{"compound": "iridium", "space_group": "No. 225", "system": "substitutional lithium dopant (Li_Ir)", "method": "r2SCAN + defect scattering theory", "remark": "spin-orbit coupling would change it", "residual resistivity per atomic percent in the dilute limit [μΩ cm per at.%]": 4.03}
{"compound": "copper dialuminide", "space_group": "No. 140", "system": "substitutional germanium on the copper site (Ge_Cu)", "method": "PBEsol + defect scattering theory", "remark": "not checked against measurements", "average residual resistivity per at.% over crystal directions, dilute limit [μΩ cm per at.%]": 2.47}
{"compound": "Al3Nb", "space_group": "I4/mmm", "system": "Mg on Al's site, the 4d Al site, D022 structure", "method": "r2SCAN + defect scattering theory", "remark": "not checked against measurements; only the initial slope, as a whole at.% may add far less; may not be converged with the cell's size", "average residual resistivity per at.% over crystal directions, dilute limit [μΩ cm per at.%]": 19.0, "dilute-limit defect resistivity per at.% for current along a [μΩ cm per at.%]": 13.6, "c-axis residual resistivity per atomic percent in the dilute limit [μΩ cm per at.%]": 29.8}
{"compound": "scandium trialuminide", "space_group": "No. 221", "system": "substitutional zirconium on the aluminum site (Zr_Al)", "method": "RPBE + defect scattering theory", "remark": "not checked against measurements", "residual resistivity per atomic percent in the dilute limit [μΩ cm per at.%]": 31.8}
{"compound": "VSi2", "space_group": "P6222", "system": "B on Si's site", "method": "RPBE + defect scattering theory", "remark": "not checked against measurements; only the initial slope, as a whole at.% may add far less", "average residual resistivity per at.% over crystal directions, dilute limit [μΩ cm per at.%]": 7.76}
{"compound": "nickel monoaluminide", "space_group": "No. 221", "system": "substitutional antimony on the nickel site (Sb_Ni)", "method": "PBEsol + defect scattering theory", "remark": "not checked against measurements; may not be converged with the cell's size", "residual resistivity per atomic percent in the dilute limit [μΩ cm per at.%]": 5.21}
{"compound": "CoSi2", "space_group": "Fm-3m", "system": "interstitial S", "method": "LAK + defect scattering theory", "remark": "not checked against measurements", "residual resistivity per atomic percent in the dilute limit [μΩ cm per at.%]": 7.47}
{"compound": "cobalt monosilicide", "space_group": "No. 198", "system": "silicon antisite on the cobalt site (Si_Co)", "method": "RPBE + defect scattering theory", "remark": "not checked against measurements; only the initial slope, as a whole at.% may add far less; may not be converged with the cell's size", "residual resistivity per atomic percent in the dilute limit [μΩ cm per at.%]": 2200}